Calculated properties

| Crystal | Space group | System | Functional | Azimuthally averaged tensile surface stress [N/m] |
|---|---|---|---|---|
| (001) Sc7Te surface | Cmcm, no. 63 | terminated by half a plane of ScTe over Sc | r²SCAN | -0.2 |
| (100) Sc3CoC4 surface | Immm, no. 71 | terminated by Sc3CoC4 over Sc3CoC4 | r²SCAN | -0.4 |
| U4Al7Si5 | I4/mmm | (101) surface, ending in half a plane of Al2Si2 over U2Al | r²SCAN | 0.2 |
| (10-10) hexagonal Laves phase TiFe2 surface | - | terminated by Ti2Fe over 2 Fe | r²SCAN | 1.5 |
| (10-11) Hf4TaC5 surface | R-3m, no. 166 | terminated by half a plane of C over Hf, C, Hf, C and Ta | r²SCAN | -0.7 |
| CuScZrS4 | Imma | (011) surface, ending in half a plane of Sc over Cu | r²SCAN | -0.6 |
| (10-14) CePtAl4Ge2 surface | R-3m, no. 166 | terminated by Al over Al and Ge | r²SCAN | 0.7 |
| Mn3Co4Si | I4/mmm | (101) surface, ending in half a plane of Mn over Co, Mn, Co and Si | r²SCAN | 0.5 |
| (210) TaCoSi surface | Pnma, no. 62 | terminated by Si over Ta | r²SCAN | 2.9 |
| Zr3AlN | Cmcm | (130) surface, ending in Al over 3 Zr | r²SCAN | 1.9 |
| (10-14) GdNiP surface | P63/mmc, no. 194 | terminated by NiP over 2 Gd | r²SCAN | 0.7 |
| (0001) CaCuSb surface | P63/mmc, no. 194 | terminated by half a plane of Ca over CuSb | r²SCAN | -0.5 |